Calculated properties

| Compound | Symmetry | System | Functional | Result | observed |
|---|---|---|---|---|---|
| La2AlMoO6 | P2_1/c | - | r2SCAN | D_calc 6.82 g/cm3; ΔE vs. competing phases 79 meV atom⁻¹; E_coh 6.58 eV per atom | - |
| monoclinic gallium(III) oxide | - | - | PBE | D_calc 5.68 g/cm3; ΔE vs. competing phases -342 meV atom⁻¹; E_coh 4.75 eV per atom | density = 5.88 g/cm³ (beta), cohesive energy = 4.94 eV per atom (heats of formation) |
| Gd2Rh11H7 | P4/mmm | - | r2SCAN | D_calc 10.37 g/cm3; E_coh 4.43 eV per atom; density of states at the Fermi level 0.69 per eV per atom | - |
| PbSO4 (lead(II) sulfate) | Pmn2_1 | - | r²SCAN+rVV10 | D_calc 5.88 g/cm3; ΔE vs. competing phases 48 meV atom⁻¹; E_coh 4.52 eV per atom | PbSO4 (Pnma): density = 6.2 g/cm³ (298 K), cohesive energy = 2390.4 kJ/mol (298 K) |
| CsK3Se | Pm-3m | - | PBE | D_calc 1.85 g/cm3; ΔE vs. competing phases 128 meV atom⁻¹; E_coh 1.73 eV per atom; density of states at the Fermi level 0.34 per eV per atom | - |
| TbOsSi2 | Cmcm | spin-paired calculation | PBE | D_calc 9.35 g/cm3; density of states at the Fermi level 0.50 per eV per atom | - |
| CsSr2Br5 | I4/mcm | - | r²SCAN+rVV10 | D_calc 4.35 g/cm3; ΔE vs. competing phases 18 meV atom⁻¹; E_coh 3.85 eV per atom | - |
| Nb3N5 | Pnma | - | r2SCAN | D_calc 7.27 g/cm3; ΔE vs. competing phases 142 meV atom⁻¹; E_coh 6.34 eV per atom; density of states at the Fermi level 0.03 per eV per atom | - |